According to HSE06@PBE, SrPbF₄ (R3̄m, rhombohedral) (-1% (0001) biaxial strain) has a calculated E_g^dir of 6.325 eV.